Calculated properties

gas-phase dissociative electron attachment e⁻ + c-C4F7 → C4F6 (SMILES FC1(F)[C]C(F)(F)C1(F)F) + F⁻, parent molecule: heptafluorocyclobutyl radical
functional: PBE0-D3(BJ)//ωB97X-D3(BJ)
remark: not checked against measurements
thermochemical threshold energy at 0 K: 2.01 eV

amorphous Ru80P20, melt-quenched
functional: DFT (PBEsol)
remark: a learned potential made the glass
shortest distance from P to the nearest P: 2.58 Å
shortest distance from P to the nearest Ru: 2.18 Å
shortest distance from Ru to the nearest Ru: 2.40 Å

isolated Cu(ads) at step B (triangular microfacet) of Ru(0001)
functional: transition-state theory on r2SCAN+rVV10 with PBEsol's prefactor
remark: this method missed its lab check on barriers; the slab's magnetism may be an artefact
rate per path of hopping on the terrace (25 °C): 1.3e+10 s⁻¹
rate per path of hopping on the terrace (100 °C): 3.6e+10 s⁻¹

non-crystalline SiO$_2$ with 4.1 surface OH groups per square nanometer, reaction O-H* + Hf(MeCp)2Me(OMe) → O-Hf(MeCp)2(OMe)* + CH4 (Hf(MeCp)2Me(OMe) = methoxo(methyl)bis(methylcyclopentadienyl)hafnium) at a full inhibitor layer of acetic acid (bound by AcOH + OH* → C2H3O2* + H2O; 3.4 per nm²), 1.45 nm² supercell
functional: r2SCAN+rVV10
remark: not checked against measurements; one patch of a glass that a learned potential made; the slab has a lower form
transition-state energy (relative to the separated reactants): 0.83 eV
activation barrier (from the adsorbed state): 1.70 eV
shift of the transition-state energy by the inhibitor (inhibited less uninhibited surface, each at its best site): 1.56 eV

gaseous Pd(O2CH)2⁺, doublet, cation of: bis(formato)palladium
functional: ωB97X-D3(BJ)
zero-point energy: 1.338 eV

O$_2$ interstitial in amorphous Ga$_2$O$_3$, site beside a cavity, triplet O$_2$ when q = 0, no metal–O bond at either end
functional: HSE06 (relaxed in HSE06)
remark: a learned potential made the glass; not checked against measurements, and a related check on crystals missed; one site in one model
transition level below conduction band (0/-2): 0.50 eV
transition level below conduction band (0/-1): 0.18 eV
transition level below conduction band (-1/-2): 0.83 eV

amorphous oxide with a metal composition of In:Ga:Zn = 4:1:1, O atom (bonded to 1 In, 1 Ga and 2 Zn; 2.64 Å from the defect) at an O vacancy holding one H (charge +1; as H on metal; the missing O was bonded to 3 In and 1 Ga; nearest metals In at 2.1 Å, Ga at 2.2 Å, In at 2.3 Å, In at 2.7 Å and Zn at 3.0 Å)
functional: r2SCAN meta-GGA
remark: not checked against measurements; a learned potential made the glass; without the cell's charged background, about 0.2 eV higher per unit of positive charge; with the core hole its sign may differ
initial-state O 1s binding-energy shift (relative to its element's mean in the defect-free film): 0.56 eV
initial-state O 1s binding-energy shift (relative to the same atom without the defect): 0.34 eV

zinc-blende Si$_{0.5}$Ge$_{0.5}$ (F-43m, #216), copper interstitial defect (Cu$_\text{i}$), an ordered alloy, charge 0, spin 1/2, about Td symmetry, nucleus: Si with 4 Ge at 2.41 to 2.44 Å and 1 Cu at 2.45 Å, 2.45 Å from the atom with the most spin, mean of 4 alike
functional: PBEsol on HSE06 geometries
remark: probably depends on the cell's size; the isotropic part lacks core polarization
isotropic ²⁹Si hyperfine coupling a: -29.3 MHz
axial ²⁹Si hyperfine coupling b (A∥ = a + 2b): -0.14 MHz

baddeleyite-type hafnia, defect pair of a hydrogen interstitial defect and a silicon-on-hafnium substitution (H$_\text{i}$–Si$_\text{Hf}$), charge-state-specific ground-state geometry
functional: r2SCAN meta-GGA
remark: not checked against measurements
relaxation volume (charge -1, Fermi level at the valence band top): 10.1 Å³
relaxation volume (charge -1, Fermi level at the conduction band bottom): 9.3 Å³
slope of the formation energy with tensile biaxial strain in the (001) plane (charge -1, Fermi level at the valence band top): -98 meV/%
slope of the formation energy with tensile strain under uniaxial stress along [100] (charge -1, Fermi level at the valence band top): -112 meV/%

bare TaN(100) in the cubic structure following chlorine adsorption, 7.8 × 10¹⁴ cm⁻² Cl added, 0.77 nm² surface cell
functional: r2SCAN+rVV10
remark: from a provisional projection; r2SCAN+rVV10's magnetism here may be an artefact; the starting surface has a lower form
mean ICOHP of the intact back bonds to N before the modification (surface Ta bonded to 1 Cl of the added atoms): -4.08 eV
mean ICOHP of the intact back bonds to N after the modification (surface Ta bonded to 1 Cl of the added atoms): -3.77 eV

gaseous Ru(allyl)2, name: bis(allyl)ruthenium
functional: ωB97M-V//ωB97X-D3(BJ)
remark: a ground state's spin is unsure
ground-state spin multiplicity: 1

surface decomposition of Rh(PF$_3$)* to Rh* + PF$_3$* over Rh(111)
functional: optB88-vdW//rev-vdW-DF2
remark: this method puts whole depositions too far uphill
reaction energy (each species adsorbed separately): -0.06 eV

amorphous In-Ga-Zn oxide (In:Ga:Zn = 1:1:2), O atom (bonded to 1 Ga and 2 Zn; 3.73 Å from the defect) at an O vacancy holding two H (charge +2; as one H on metal and a hydroxyl; the missing O was bonded to 3 In and 1 Zn; nearest metals Zn at 1.9 Å, In at 2.0 Å, In at 2.3 Å, In at 2.9 Å and Zn at 3.7 Å)
functional: LAK on r2SCAN geometries
remark: such values missed their lab check; a learned potential made the glass; the sign means little, as η is near 1
quadrupole coupling C_Q of ¹⁷O: 4.22 MHz

chlorine substituting for oxygen in amorphous indium gallium oxide with In:Ga = 1:1, parent site O, CN = 4: Ga 2.02 Å, In 2.09 Å, In 2.17 Å, In 2.33 Å, Fermi level: CBM, references: ½Cl$_2$, ½O$_2$
functional: HISS
remark: a learned potential made the glass; not checked against measurements; one site in one model
formation energy (charge +1): 2.92 eV

diamond cubic Si (Fd-3m), B on Si's site next to interstitial Mn, in its lowest form at each charge
functional: HSE06 hybrid DFT
lowest principal value of the elastic dipole (positive if it expands the crystal) (charge 0): -8.0 eV
middle principal value of the elastic dipole (positive if it expands the crystal) (charge 0): -6.0 eV
highest principal value of the elastic dipole (positive if it expands the crystal) (charge 0): -4.8 eV

Si(CH$_3$)(OH)$_2$–NHSiH$_3$ + H2O (aqueous Si–N cleavage, SiCN cluster model), associative reaction in pure water with 3 more waters included explicitly
functional: r2SCAN-D4/SMD//B3LYP-D4
remark: this method missed its lab check
Gibbs energy of the reactant complex relative to the separated reactants (25 °C): 11.4 kJ/mol
Gibbs energy of the intermediate relative to the separated reactants (adduct, 25 °C): 83.7 kJ/mol
Gibbs energy of the product complex relative to the separated reactants (25 °C): -25.3 kJ/mol

bare Co(0001), reaction AlMe2(OiPr) → AlMe(OiPr)* + Me* (AlMe2(OiPr) = isopropoxodimethylaluminium), 0.84 nm² cell
functional: rev-vdW-DF2//r2SCAN+rVV10
remark: not checked against measurements
reaction energy (from the separated reactants to the adsorbed products): -1.94 eV

an O vacancy holding one H in amorphous In-Ga-Zn oxide (In:Ga:Zn = 2:3:1), charge 0, with H bonded to Zn at 1.72 Å, In at 1.93 Å, and 2.43 Å from the nearest O
functional: r2SCAN meta-GGA
remark: a learned potential made the glass
Bader charge of H: -0.44 e

Σ5 (310) symmetric tilt boundary with [001] tilt axis in face-centered cubic copper
functional: RPBE
remark: not checked against measurements
work of separation: 1.96 J/m²

tetragonal (P42/nmc) HfO$_2$:Al with Al at a cation-site fraction of 6.25% and compensating V_O at an O-site fraction of 1.56%, in-plane lattice fixed to the polar phase's (001) plane at +1% biaxial strain, most stable orientation of this phase, one Hf$_{30}$Al$_2$O$_{63}$ special quasirandom structure
functional: r2SCAN+rVV10
remark: the tetragonal cell is distorted, and is tetragonal only on average
effective coordination number of Al: 4.0
mean bond length of Al: 1.795 Å
effective coordination number of Hf: 6.3
mean bond length of Hf: 2.126 Å
effective coordination number of O: 3.1
mean bond length of O: 2.099 Å

splitting of C$_2$H$_5$* into co-products CH$_3$* and CH$_2$* on the (321) face of molybdenum
functional: rev-vdW-DF2
remark: not checked against measurements
reaction energy (each species adsorbed separately): -0.22 eV

tetragonal (P42/nmc) ZrO2 with Mg on 3.12% of the cation sites and compensating vacancies on 1.56% of the O sites, clamped to the polar phase's (001) plane at -1% biaxial strain, in its own lowest orientation, one quasi-random Zr31MgO63 cell
functional: DFT (PBEsol)
remark: the same calculation in r2SCAN+rVV10 missed its lab check
energy relative to the polar Pca21 film: 14.7 meV per formula unit

N on O's site in amorphous Ga-Zn oxide (Ga:Zn = 1:1), at an O site originally bonded to Ga at 1.83 Å, Zn at 1.97 Å, Zn at 2.07 Å, Zn at 2.31 Å
functional: DD-PBE0
remark: a learned potential made the glass; not checked against measurements, and a related check on crystals missed; a single hole may be bound too weakly; one site in one model
transition level below conduction band (+1/0): 2.01 eV
transition level below conduction band (0/-1): 1.68 eV
transition level above valence band (+1/0): 2.10 eV
transition level above valence band (0/-1): 2.43 eV

intermediate in the aqueous cleavage of the Si-C bond of Si(OSiH3)2(OH)-CH3 (a cluster model of a low-k organosilicate) by water, 3 further explicit waters, in pure water, associative path; at this point: adduct
functional: B3LYP-D4/C-PCM
Si-C distance (bond to the leaving group): 1.874 Å